DFT results

- Ga1 Ru2 Sc4 Sn1 (R-3m), V<sub>Sc</sub><sup>0</sup> center (next to 1 Ga, 4 Ru, 6 Sc and 3 Sn), 32-atom cell, from the pure elements: PBEsol defect formation energy 1.58 eV
- Cu1 Ni4 Zr1 (F-43m), Cu<sub>Zr</sub><sup>0</sup> center, 24-atom cell, from the pure elements: r²SCAN defect formation energy 3.98 eV
- InAl3P2As2 (Pm), neutral Al vacancy (site 2 of 3), 32-atom cell, from the pure elements: r²SCAN defect formation energy 4.01 eV
- B2 Ga1 Ta5 (Fmmm), Ga<sub>Ta</sub><sup>0</sup> center (14-fold site), 32-atom cell, from the pure elements: BEEF-vdW defect formation energy 1.38 eV
- C4 O1 Ti5 (R-3m), V<sub>C</sub><sup>0</sup> center (site 1 of 2), 40-atom cell, from the pure elements: PBEsol defect formation energy 1.42 eV
- Rh2 Ru1 (P-3m1), N<sub>i</sub><sup>0</sup> center, 27-atom cell, Ru-rich: HSE06 (remark: doubtful: it includes the strain energy of another functional's geometry) defect formation energy 1.02 eV
- In1 O1 Y3 (P6<sub>3</sub>/mmc), V<sub>O</sub><sup>0</sup> center, 30-atom cell, from the pure elements: r²SCAN defect formation energy 6.45 eV
- Cu1 O1 (P4<sub>2</sub>/mmc), V<sub>O</sub><sup>0</sup> center, under +1.5% of biaxial strain in the (001) plane, 32-atom cell, Cu-rich: PBEsol defect formation energy 0.91 eV
- Mn7 P4 (P-6m2), C<sub>i</sub><sup>0</sup> center, 33-atom cell, P-rich: r²SCAN (remark: doubtful) defect formation energy 2.03 eV
- Ag1 Ni1 S4 (P2/c), S<sub>Ni</sub><sup>0</sup> center, 24-atom cell, from the pure elements: MACE-MPA-0 (machine-learned potential) defect formation energy 1.57 eV
- F4 H4 O2 Rb1 V1 (C2/c), v<sub>O</sub><sup>0</sup> center, 24-atom cell, from the pure elements: r2SCAN+D3(BJ) defect formation energy 3.99 eV
- Ge1 O8 Si2 Sn1 (P-4), Sn<sub>Si</sub><sup>0</sup> center, 24-atom cell, from the pure elements: r²SCAN defect formation energy 5.02 eV
- Pd3Cu13 (Amm2), neutral Pd vacancy (next to 11 Cu and 1 Pd), 32-atom cell, Pd-rich: r2SCAN+rVV10 defect formation energy 1.79 eV
- Al1 Co3 Ga2 (P4/mmm), O<sub>i</sub><sup>0</sup> center, 24-atom cell, from the pure elements: r²SCAN (remark: doubtful: it includes the strain energy of another functional's geometry) defect formation energy 0.27 eV
- Au1 Cu3 (P6<sub>3</sub>/mmc), V<sub>Au</sub><sup>0</sup> center, 24-atom cell, Au-rich: r2SCAN-L (remark: doubtful: it includes the strain energy of another functional's geometry) defect formation energy 1.16 eV
- Hg3 S8 Zn5 (Pm), V<sub>Hg</sub><sup>0</sup> center (site 1 of 3), 32-atom cell, from the pure elements: AM05 (remark: doubtful: it includes the strain energy of another functional's geometry) defect formation energy 3.08 eV
- Ge1 Si5 V1 W2 (I4mm), Si<sub>Ge</sub><sup>0</sup> center, 36-atom cell, from the pure elements: r2SCAN+SOC (remark: doubtful: it includes the strain energy of another functional's geometry) defect formation energy -0.56 eV
- Ir5 Mo2 Pt1 (Amm2), Pt<sub>Ir</sub><sup>0</sup> center (site 3 of 3), 32-atom cell, from the pure elements: optB88-vdW (remark: doubtful: it includes the strain energy of another functional's geometry) defect formation energy 0.29 eV
- Sc3Co2Zn3 (P-62m), neutral Zn-on-Sc antisite, 24-atom cell, from the pure elements: PET-OMat-S (machine-learned potential) defect formation energy 1.14 eV
- As3 Mg4 (I-43d), V<sub>Mg</sub><sup>0</sup> center, 56-atom cell, Mg-rich: PET-MAD-S 1.6 (machine-learned potential) defect formation energy 2.32 eV
- Au1 Ca1 Si3 Sr1 (Fmmm), V<sub>Ca</sub><sup>0</sup> center, 24-atom cell, from the pure elements: PET-OMat-S (machine-learned potential) defect formation energy 2.59 eV
- Ga3 Pd1 Sc4 (Pmm2), V<sub>Pd</sub><sup>0</sup> center, 32-atom cell, from the pure elements: MACE-MPA-0 (machine-learned potential) defect formation energy 2.46 eV
- Cd4 Se7 Te1 Zn4 (P3m1), V<sub>Se</sub><sup>0</sup> center (site 6 of 7), 48-atom cell, from the pure elements: MACE-MPA-0 (machine-learned potential) defect formation energy 3.28 eV
- Al7 Ca1 Ni5 (Imm2), Ca<sub>Al</sub><sup>0</sup> center (next to 6 Al and 4 Ni), 26-atom cell, from the pure elements: HSE06 (remark: doubtful: it includes the strain energy of another functional's geometry) defect formation energy 3.68 eV
- S2 Se1 Si1 Y4 (P2/m), V<sub>Se</sub><sup>0</sup> center, 32-atom cell, from the pure elements: HSE06 (remark: doubtful: it includes the strain energy of another functional's geometry) defect formation energy 4.39 eV
- La2 O6 Sr1 Zr1 (R3), V<sub>La</sub><sup>0</sup> center (site 1 of 2), 70-atom cell, from the pure elements: SevenNet-l3i5 (machine-learned potential) defect formation energy 10.20 eV
- Cs2ZrO3 (Cmcm), neutral O vacancy (3-fold site), 36-atom cell, from the pure elements: MACE-MPA-0 (machine-learned potential) defect formation energy 6.18 eV
- Ag1 Al3 Ta2 (P6<sub>3</sub>/mmc), Al<sub>Ag</sub><sup>0</sup> center, 36-atom cell, from the pure elements: r²SCAN defect formation energy -0.20 eV
- Mn2 Ni9 Pt1 (Cmmm), Pt<sub>Ni</sub><sup>0</sup> center (site 4 of 4), 24-atom cell, from the pure elements: LDA (remark: doubtful: it includes the strain energy of another functional's geometry) defect formation energy -0.53 eV
- Ir3 Mn1 (I4/mmm), V<sub>Ir</sub><sup>0</sup> center (site 2 of 2), 32-atom cell, Mn-rich: r2SCAN+rVV10 (remark: doubtful: it includes the strain energy of another functional's geometry) defect formation energy 1.92 eV
- As1 In7 Sb6 (R3m), V<sub>In</sub><sup>0</sup> center (site 7 of 7), 42-atom cell, from the pure elements: HSE06 (remark: doubtful: it includes the strain energy of another functional's geometry) defect formation energy 3.41 eV
- Ba1 Ge4 Rh6 (P-6m2), B<sub>i</sub><sup>0</sup> center, 33-atom cell, from the pure elements: PBEsol defect formation energy 0.75 eV